Calculated properties

compound & symmetry & system & theory & remark & substitutional energy [eV] \\
\hline
Mg$_2$Sc$_2$Ir$_4$B & I4/mmm, no. 139 & $\mathrm{Sn_{Mg}}$, 1 in 8 & vdW-DF & doubtful: it includes the strain energy of another functional's geometry & 1.45 \\
Ag$_2$PdSn & P-6m2, no. 187 & $\mathrm{In_{Pd}}$, 1 in 9 & vdW-DF2 & doubtful: it includes the strain energy of another functional's geometry & -0.63 \\
Sr$_3$Au$_3$Al$_2$ & P2$_1$/m, no. 11 & $\mathrm{Cu_{Au}}$ (8-fold site), 1 in 12 & DFT-r2SCAN & - & 1.70 \\
Sr$_2$HgP$_2$ & Cmc2$_1$, no. 36 & $\mathrm{Te_{P}}$ (8-fold site), 1 in 12 & DFT-PBEsol & doubtful & -0.13 \\
Ca$_3$Pt$_4$Ga$_4$ & I-42m, no. 121 & $\mathrm{Hg_{Ga}}$, 1 in 12 & SG4 & doubtful: it includes the strain energy of another functional's geometry & 1.22 \\
Fe$_3$Co$_3$PdNi$_9$ & Pm, no. 6 & $\mathrm{Ag_{Co}}$ (next to 1 Co, 2 Fe, 7 Ni and 2 Pd), 1 in 6 & r²SCAN+rVV10 & doubtful: it includes the strain energy of another functional's geometry & 0.96 \\
Y$_2$Sc$_3$InN$_6$ & Pmmm, no. 47 & $\mathrm{Si_{In}}$, 1 in 4 & DFT-r2SCAN & - & -0.38 \\
YRuIrB$_2$ & I-4m2, no. 119 & $\mathrm{Ni_{Ru}}$, 1 in 5 & DFT (LDA) & doubtful: it includes the strain energy of another functional's geometry & -0.12 \\
V2GaC & P63/mmc & Ni substituting for Ga, 1 in 8 & r²SCAN+rVV10 & - & 1.00 \\
cotunnite HfO2 & Pnma & W substituting for Hf, 1 in 8 & DFT-r2SCAN & - & 6.60 \\
Ga2Te5 & I4/m & S substituting for Ga, 1 in 8 & DFT-PBEsol & - & 2.18 \\
IrPtSn4 & P4/mmm & Ni substituting for Ir, 1 in 4 & DFT-r2SCAN & - & 0.81 \\